{"formula": "Au₂CaGaGe", "sg": "P4/nmm", "xc": "DFT-r2SCAN", "K0 [GPa]": 87}
{"formula": "InSr₆Zn", "sg": "I4/mmm", "xc": "DFT-r2SCAN", "K0 [GPa]": 18}
{"formula": "AuMg₃Rh₂", "sg": "P4/mmm", "xc": "DFT-r2SCAN", "K0 [GPa]": 116}
{"formula": "La₂MnPd₃Sn₄", "sg": "P4̄m2", "xc": "DFT-r2SCAN", "K0 [GPa]": 91}